Calculated properties

At the PET-OMat-S (machine-learned potential) level, Sr6Li2SbAsO12 (R-3, No. 148) ((11-20) plane strained biaxially by +0.8%) shows an E_strained − E_unstrained of 0.990 meV atom⁻¹ and a mean biaxial stress (tension positive) of 1.373 GPa.

According to DFT (PBEsol), AlGaSc2N4 (P3m1, No. 156) has an average electron effective mass of 0.30 m_0.